Calculated properties

crystal & space group & system & functional & shortest H–Zr bond length at the defect (96-site supercell, single k-point) [angstrom] & F–Hf bond length at the defect (96-site supercell, single k-point) [angstrom] \\
\hline
ordered Hf0.5Zr0.5O2 & Pc & (H_i–F_O) defect complex, orthorhombic (polar), (001) planes occupied alternately by Hf and Zr, defect charge -2, O site with CN = 3, C1 local symmetry & HSE06 at r2SCAN's lattice & 1.917 & 2.182 \\